Compound, Space group, System, Method, Remark, Result
MgLa2Cu2, P4/mbm, "(101) surface, 7.0 Å film", r2SCAN meta-GGA, -, average nearest-neighbor distance 2.765 Å; z_max − z_min of the slab's atomic positions 5.978 Å; separation of the closest pair of atoms 2.498 Å
zircon-type LuVO4, I41/amd, "vanadium-site Ni, 1/6 substitution", DFT (PBEsol), -, total spin magnetic moment of the cell 1 μB; largest local spin magnetic moment μ_spin 0.481 μB
La3VAlS7, P63, "neutral missing S atom (site 1 of 3), supercell size: 24 atoms", r2SCAN+rVV10, not the ground state, total spin magnetic moment of the cell 6 μB; largest local spin magnetic moment μ_spin 2.437 μB
Mg5Pd4Ni(101) surface, P4/mmm, t_film = 11.8 Å, HISS, doubtful: it includes the strain energy of another functional's geometry, surface energy per unit area 1.48 J/m²
Rh2Pd13(010) surface, P-1, t_film = 11.6 Å, HISS, doubtful: it includes the strain energy of another functional's geometry, surface energy per unit area 1.60 J/m²
Ta7Ir6, R-3m, -, PET-OMat-S (machine-learned potential), -, V/N 16.6 Å³/atom
IrRh2, I41/amd, -, r2SCAN+SOC, -, "near-Fermi-level density of states (DOS, window half-width ≈ 0.4 eV) 1.172 states/eV per atom"
coesite (SiO2), C2/c, "Si-site Zn (site 1 of 2), 1/8 substitution", DFT (PBEsol), -, substitution energy 9.02 eV
Sr2TeSe5, Cmm2, -, mTASK, -, conduction-band effective mass 0.61 m0
perovskite YRuO3(001) surface, -, t_film = 5.1 Å, HSEsol, doubtful: this k-mesh is coarse for a metal, E_vac − E_CBM 3.98 eV
ScIrAu2, P4/mmm, "neutral H interstitial, 32-atom cell, from the pure elements", DFT-LDA, doubtful: it includes the strain energy of another functional's geometry, formation energy 0.20 eV
HgZn2S3, R3, "S-site As (site 2 of 4), 1/24 substitution", DFT (PBEsol), -, substitution energy 2.11 eV